Simulation summary

Task: estimate the DFT-PBEsol result for YFe₂ [Fd3̄m, cubic].
Answer: formation energy -0.1 eV atom⁻¹

Task: estimate the DFT-PBE result for AuBiS₂ [P3m1, trigonal].
Answer: min. optical phonon freq. at Γ (imag. as negative) -32.47 cm^-1

Q: What does DFT-PBE give for ZnSe (under biaxial strain of +3% in the (111) plane)?
A: The cell parameter a is 5.820 Å, the ρ_calc is 4.871 g cm⁻³, the mean NN distance is 2.486 Å, the minimum distance from Zn to its nearest neighbors is 2.486 Å, the longest Zn–X distance (X = first-shell neighbor) is 2.532 Å and the ε⊥ (normal to the (111) plane) is -1.727 %.
As measured, unstrained ZnSe (cubic, F-43m) has a = 5.667 Å and a density of 5.264 g/cm³ (single crystal, 300 K).

Task: estimate the PW91 result for NiAs-type NiTe [P6₃/mmc, hexagonal] (under biaxial strain of +0.5% in the (0001) plane).
Answer: density of states within about 0.2 eV of the Fermi energy 0.601 states/eV per atom, average electron speed at the Fermi level 4.913 10⁵ m/s, strain-induced change in total energy 0.709 meV per atom and avg. in-plane stress (+ = tension) 0.893 GPa

Q: What does DFT-PBEsol give for Rb₂Ge₂Cl₃Br₃ [P4̄m2, tetragonal]?
A: The cell parameter a is 5.311 Å, the unit-cell parameter c is 10.63 Å, the ρ_calc is 3.668 g cm⁻³ and the mean NN distance is 2.852 Å.

Task: estimate the rev-vdW-DF2 result for NaPO₃ [R3m, rhombohedral] (at the lattice parameters of AgPO₃).
Answer: conduction-band effective mass 0.57 m₀

Q: What does DFT-PBE give for In₂AlN₃ [P3̄m1, trigonal] (at p = 8 GPa)?
A: The volume change is -3.887 %.

Task: estimate the DFT (LDA) result for NiPtF₆ [R3̄, rhombohedral] (+1.5% (0001) biaxial strain, out-of-plane dimension fixed).
Answer: hole effective mass (harmonic mean over directions) 4.496 m₀, maximum atom-resolved spin moment 1.538 μB, strain-induced change in total energy 1.215 meV per atom and avg. in-plane stress (+ = tension) 1.583 GPa

Q: What does PET-OMat-S (machine-learned potential) give for ordered Ge₀.₄Si₀.₆ [C2/m, monoclinic]?
A: The atomic volume is 22 Å³ per atom.

Task: estimate the PET-OMAD-S (machine-learned potential) result for SnSi3O8 [P2/m] (+1.5% uniaxial strain along [001], other dimensions held).
Answer: strain-induced change in total energy 2.343 meV per atom and σ (uniaxial, tension positive) 5.538 GPa

Q: What does DFT-r2SCAN give for ordered InP₀.₅Sb₀.₅ [P3m1, trigonal]?
A: The atomic volume is 30 Å³ per atom.

Q: What does PBE+D3(BJ) give for InAl2P3 [P3m1] (at 8 GPa)?
A: The atomic volume is 20 Å³ per atom.

Q: What does DFT-PBEsol give for CdMgO2 [R-3m]?
A: The GH is 70.32 GPa, the Young's modulus (Voigt–Reuss–Hill average) is 182.2 GPa, the Poisson's ratio νH in the Hill approximation is 0.295, the vL (polycrystal) is 6.209 km s⁻¹, the transverse wave speed cT in a polycrystalline solid is 3.345 km s⁻¹ and the θD from elastic constants is 497.7 K.

Task: estimate the MACE-MPA-0 (machine-learned potential) result for RbVCl₃ [P6₃/mmc, hexagonal] (under biaxial strain of +2.25% in the (0001) plane).
Answer: strain-induced change in total energy 2.347 meV per atom and avg. in-plane stress (+ = tension) 0.502 GPa

Q: What does DFT-r2SCAN give for ordered Hf₀.₅Zr₀.₅C [P4/mmm, tetragonal]?
A: The atomic volume is 13 Å³ per atom.

Task: estimate the DFT-r2SCAN result for cubic perovskite LaAlO₃ (+3% uniaxial strain parallel to [111]).
Answer: theoretical Eg^dir 4.007 eV
Experimentally, unstrained LaAlO3 (perovskite, R-3c) has a band gap of 5.6 eV.